Computed values

monoclinic zirconia (P2₁/c), Ca_Zr center, charge -1, spin 1/2, about C1 symmetry, nucleus: Ca with 7 O at 2.21 to 2.42 Å, part of the defect, 2.28 Å from the atom with the most spin / DD-PBE0 on HSE06 geometries (remark: this charge is never the stable one; the isotropic part lacks core polarization) / isotropic ⁴³Ca hyperfine coupling a: 2.59 MHz / anisotropic ⁴³Ca hyperfine constant b (A∥ = a + 2b): -0.12 MHz
alpha-alumina, (Ca_Al–Si_Al) defect complex, charge +1, spin 1/2, about C1 symmetry, nucleus: Ca with 6 O at 2.06 to 2.36 Å, part of the defect, 4.07 Å from the atom with the most spin / DD-PBE0 on HSE06 geometries (remark: the isotropic part lacks core polarization) / isotropic ⁴³Ca hyperfine coupling a: -12.7 MHz / anisotropic ⁴³Ca hyperfine constant b (A∥ = a + 2b): -3.38 MHz
cubic Y2O3 (Ia-3), Ca on Y's site next to Hf on Y's site, charge -1, spin 1/2, on the Y site with 6 O at a mean 2.28 Å and the Y site with 6 O at a mean 2.28 Å, about C1 symmetry, nucleus: Ca with 6 O at 2.35 to 2.46 Å, part of the defect, 5.4 Å from the atom with the most spin / DD-PBE0 on HSE06 geometries (remark: the isotropic part lacks core polarization) / isotropic ⁴³Ca hyperfine coupling a: -0.42 MHz / anisotropic ⁴³Ca hyperfine constant b (A∥ = a + 2b): -0.02 MHz